When the Pmn2₁ WTe₂(001)/R3m InSe(0001) contact is calculated with r2SCAN+rVV10 with HSE06 band edges (remark: this method failed a lab check: a barrier's change between two metals on one substrate), the electron injection barrier is 0.152 eV and the hole injection barrier is 0.972 eV.
We ran r2SCAN+rVV10 with HSE06 band edges on the Fm3̄m Pt(110)/P3̄m1 CaZn₂P₂(0001) contact (remark: this method failed a lab check: a barrier's change between two metals on one substrate) and found that its electron injection barrier is 1.02 eV and its hole injection barrier is 0.474 eV.
We ran r2SCAN+rVV10 with HSE06 band edges on the P6/mmm ScB₂(0001)/R3̄m Ba₃P₂O₈(0001) contact (remark: this method failed a lab check: a barrier's change between two metals on one substrate) and found that its electron injection barrier is 5.89 eV and its hole injection barrier is 1.17 eV.
When AlGaAs₂(001) contacted by YSi is calculated with r2SCAN with HSE06 band edges (remark: this method failed a lab check: a barrier's change between two contacts on one III–V crystal; this method failed a lab check: a barrier's change between two nitrides or other such compounds on Si or Ge), the electron injection barrier is 0.550 eV and the hole injection barrier is 1.19 eV.
When the P4/mmm FePt(001)/Pm3̄m KNiF₃(100) contact is calculated with r2SCAN+rVV10 with HSE06 band edges (remark: this method failed a lab check: a barrier's change between two metals on one substrate), the electron injection barrier is 2.17 eV and the hole injection barrier is 4.08 eV.
We ran r2SCAN with HSE06 band edges on GaP(001) contacted by AuAl₂ (remark: this method failed a lab check: a barrier's change between two contacts on one III–V crystal; this method failed a lab check: a barrier's change between two nitrides or other such compounds on Si or Ge) and found that its electron injection barrier is 1.20 eV and its hole injection barrier is 1.04 eV.
When 1L-ZrS₂/AuAl₂(111) is calculated with r2SCAN+rVV10 with HSE06 band edges (remark: this method failed a lab check: a barrier's change between two contacts, against spectra), the electron injection barrier is 0.333 eV and the hole injection barrier is 1.65 eV.
We ran r2SCAN+rVV10 with HSE06 band edges on Im-3m Ta(100) on Fm-3m MgS(100) (remark: this method failed a lab check: a barrier's change between two metals on one substrate) and found that its electron injection barrier is 0.0108 eV and its hole injection barrier is 3.82 eV.
We ran r2SCAN+rVV10 with HSE06 band edges on Fm-3m Al(111) on C2/m SrBi2O4(100) (remark: this method failed a lab check: a barrier's change between two metals on one substrate) and found that its electron injection barrier is 0.921 eV and its hole injection barrier is 2.61 eV.
When the Pnma Co₂Si(001)/Ama2 Sr₂SnS₄(010) contact is calculated with r2SCAN+rVV10 with HSE06 band edges (remark: this method failed a lab check: a barrier's change between two metals on one substrate), the electron injection barrier is 1.95 eV and the hole injection barrier is 1.64 eV.
When the P3̄m1 Sb₂Te(0001)/P6₃mc CdS(112̄0) contact is calculated with r2SCAN+rVV10 with HSE06 band edges (remark: this method failed a lab check: a barrier's change between two metals on one substrate), the electron injection barrier is 0.509 eV and the hole injection barrier is 1.68 eV.
We ran r2SCAN+rVV10 with HSE06 band edges on the Fm3̄m NbN(100)/P4̄m2 AlInP₂(100) [zincblende (110)] contact (remark: this method failed a lab check: a barrier's change between two metals on one substrate) and found that its electron injection barrier is 0.911 eV and its hole injection barrier is 1.28 eV.
When Ru on GaSb(001) is calculated with r2SCAN with HSE06 band edges (remark: this method failed a lab check: a barrier's change between two contacts on one III–V crystal; this method failed a lab check: a barrier's change between two nitrides or other such compounds on Si or Ge), the electron injection barrier is 0.413 eV and the hole injection barrier is 0.124 eV.
We ran r2SCAN with HSE06 band edges on InGaAs₂(110) contacted by Mo (remark: this method failed a lab check: a barrier's change between two contacts on one III–V crystal; this method failed a lab check: a barrier's change between two nitrides or other such compounds on Si or Ge) and found that its electron injection barrier is -0.216 eV and its hole injection barrier is 0.735 eV.
We ran r2SCAN+rVV10 with HSE06 band edges on I4/mcm CuAl2(101) on I4/mmm K2HgO2(001) (remark: this method failed a lab check: a barrier's change between two metals on one substrate) and found that its electron injection barrier is 2.51 eV and its hole injection barrier is 0.781 eV.
We ran r2SCAN+rVV10 with HSE06 band edges on monolayer WSSe (Se side down) on As(0001) (remark: this method failed a lab check: a barrier's change between two contacts, against spectra) and found that its electron injection barrier is 0.968 eV and its hole injection barrier is 0.962 eV.